At the r2SCAN meta-GGA level, the (010) surface of Na3Sr2SbO6 (Fddd) shows an ionization potential (IP) of 4.1 eV.

At the r2SCAN+rVV10 level, Hg2TlI (Cmcm) shows an average volume per atom of 33 Å^3/atom.

At the r2SCAN+rVV10 level, SiTe2 (Ibam) shows an average volume per atom of 35 Å^3/atom.

According to r2SCAN meta-GGA, Cu15O8 (R-3m) has a net magnetization of 0.0 μ_B/atom.

At the r2SCAN+rVV10 level, Ca2CdZnAs2S (R3m) shows an average volume per atom of 23 Å^3/atom.

According to r2SCAN meta-GGA, MgCr4Pd5Pt2 (P4/mmm) has a theoretical density of 10.88 g/cm3, a decomposition energy ΔEd (compound minus competing phases) of -1 meV/atom, a cohesive energy (E_coh) of 4.33 eV per atom and a density of states at the Fermi level of 0.72 per eV per atom.

At the r2SCAN meta-GGA level, the (21-31) surface plane of Mn2C (P-31m) shows a workfunction of 4.0 eV.

At the HSE06 hybrid DFT level, PtBr2F2 (P2_1/c) shows a calculated Eg of 2.5 eV.

At the r2SCAN meta-GGA level, the (110) surface plane of La3BeN3 (P4/mmm) shows an E_surf of 0.8 J/m².

According to r2SCAN meta-GGA, LiMg4RhF12 (I4_1md) has a shear modulus G of 42 GPa and a Young's modulus E of 108 GPa.

At the r2SCAN meta-GGA level, the (120) surface plane of LaNi2Zn3 (Amm2) (treated as non-magnetic) shows an E_surf of 1.1 J/m².

At the r2SCAN meta-GGA level, the (001) surface of LuCuSe2 (C2/m) shows an E_surf of 0.3 J/m².

According to r2SCAN meta-GGA, the (101) surface of KHf2N3 (I4/mmm) has an E_surf of 1.3 J/m².

At the HSE06 hybrid DFT level, BeZnSi2As4 (I-42m) shows a calculated Eg of 1.2 eV.

At the r2SCAN meta-GGA level, Al2H6B3C3P5O20 (P2_1) shows a single-particle level of the hole polaron measured from the VBM of 1.70 eV and a hole self-trapping energy of 0.32 eV.

According to r2SCAN meta-GGA, K2Ba2Zr2Nb10O17F2 (I4/mmm) has a net magnetization of 0.0 μ_B/atom.

At the r2SCAN+rVV10 level, ordered Ga0.875Al0.125P (F-43m) shows a shear modulus G of 57 GPa and a Young's modulus E of 141 GPa.

According to r2SCAN meta-GGA, Fe6Al7 (R-3m) has a shear modulus G of 82 GPa and a Young's modulus E of 204 GPa.

At the HSE06 hybrid DFT level, MnGa3O6 (P-1) shows a net magnetization of 0.0 μ_B/atom.

According to DD-r2SCANH with spin-orbit coupling, CsAsO3 (P2_1/c) has a DD-r2SCANH minimum direct gap minus fundamental gap of 0.11 eV.

At the RPBE level, Ca3Ir2 (R-3) (compare: mixture) shows a V0 (RPBE) of 26.09 Å^3/atom, a RPBE formation energy of -0.186 eV per atom and a RPBE max. site moment of 0.00 μ_B.

At the r2SCAN meta-GGA level, Ta4ReAu2 (I4/mmm) shows a net magnetization of 0.0 μ_B/atom.

At the r2SCAN+rVV10 level, Bi10MnTe7 (C2/m) shows a non-dispersion part of the exfoliation energy of 10.7 meV/Å².

At the r2SCAN meta-GGA level, the (111) surface plane of Cs2Ti2O5 (C2/m) shows an E_surf of 0.4 J/m².